DFT results

Compound & Space group & Method & Fröhlich coupling α of the electrons & Binding of the electrons' large polaron [meV] & Mass of the electrons' large polaron [mₑ] & Fröhlich coupling α of the holes & Binding of the holes' large polaron [meV] & Mass of the holes' large polaron [mₑ] \\
\hline
NaCl-type strontium oxide & - & r2SCAN meta-GGA & 2.56 & 154.3 & 0.909 & 4.31 & 267.7 & 4.932 \\
orthorhombic Al2 Cd1 S3 Se1 & Pnma & r²SCAN+D3 & 1.03 & 31.9 & 0.379 & 3.06 & 98.9 & 5.446 \\